First-principles data

Within r²SCAN ΔSCF on r²SCAN+rVV10 geometries, a C atom (in CCl2; bonded to 2 Cl) of reacted CCl4 (split into CCl2 (on Cu) and 2 × Cl (on Cu)) on clean Cu(111) surface (adsorption density 1.14 nm⁻²) (remark: not checked against measurements; other products may be lower) is found to have a C 1s binding energy shift relative to C bonded to 4 Cl in gas-phase CCl4, with the work function of the adsorbate-free surface added of -7.76 eV, a carbon 1s chemical shift (initial-state part, relative to carbon bonded to 4 Cl in CCl4 vapour, after adding the work function of the surface without adsorbates) of -2.92 eV and a core-hole screening part of ΔEB(C 1s) relative to C coordinated by 4 Cl in CCl4(g), with the adsorbate-free work function Φ added of -4.84 eV.
A C atom (bonded to H and 2 C, and to Si of the surface; C-C 1.47 to 1.57 Å, C-surface Si 1.95 Å) of intact adsorbed aniline on bare β-Si3N4 (0001) surface (adsorption density 0.67 nm⁻²) was studied in PBEsol ΔSCF on r²SCAN+rVV10 geometries (remark: not checked against measurements; the surface is metastable, as it has a lower form), where its core-level C 1s binding-energy shift (relative to C bonded to H and 2 C in gaseous aniline, 1.39 and 1.39 Å from its heavy neighbours) equals 0.29 eV.
Within RPBE ΔSCF on r²SCAN+rVV10 geometries, a C atom (bonded to 3 H and N; one of 8 alike) of intact adsorbed Zr(NMe2)4 on bare TiN(100) (coverage 0.86 per nm²) (remark: not checked against measurements; the hole is probably overscreened in this small cell) is found to have a C 1s binding energy plus the adsorbate-free surface's work function, minus the 1s binding energy of C bonded to 3 H and N in gas-phase Zr(NMe2)4 of -1.71 eV.
A C atom (bonded to H, 2 C and Hf; one of 5 alike) of intact adsorbed HfCp(NMe2)3 on dried amorphous SiO2, with strained, exposed Si and 1.4 free OH per nm² (coverage 0.69 per nm²) was studied in PBEsol ΔSCF on r²SCAN+rVV10 geometries (remark: not checked against measurements; one small patch, and a learned potential made the glass; the surface is metastable, as it has a lower form; partly dissociated, with a bond stretched by over 18%), where its C 1s binding energy shift relative to C bonded to H, 2 C and Hf in gas-phase HfCp(NMe2)3 equals 1.01 eV.